Simulation summary

* LaNi2Si2 in P4/nmm: r2SCAN elastic stiffness C11 231 GPa, elastic stiffness C12 58.7 GPa, elastic stiffness C13 101 GPa, elastic stiffness C33 178 GPa, elastic stiffness C44 87.3 GPa, elastic stiffness C66 38.7 GPa
* F7SmZr in P2_1/c: r2SCAN elastic stiffness C11 87.4 GPa, elastic stiffness C12 22.0 GPa, elastic stiffness C13 36.7 GPa, elastic stiffness C22 60.9 GPa, elastic stiffness C23 37.8 GPa, elastic stiffness C33 89.1 GPa
* Ag3BaSr in Cmcm: r2SCAN elastic stiffness C11 41.5 GPa, elastic stiffness C12 22.8 GPa, elastic stiffness C13 24.0 GPa, elastic stiffness C22 54.0 GPa, elastic stiffness C23 30.0 GPa, elastic stiffness C33 58.0 GPa
* K2NaH2IO6·4H2O in P-1: r²SCAN+rVV10 elastic stiffness C24 2.1 GPa, elastic stiffness C25 1.8 GPa, elastic stiffness C26 -5.4 GPa, elastic stiffness C34 5.9 GPa, elastic stiffness C35 2.8 GPa, elastic stiffness C36 -2.9 GPa